KRbLiHgF₆ (space group F4̄3m, #216) / DFT-LDA (remark: doubtful: it includes the strain energy of another functional's geometry) / ΔH_mix relative to Rb₂LiHgF₆ (Fm3̄m) and K₂LiHgF₆ (Fm3̄m) 1.308 meV/atom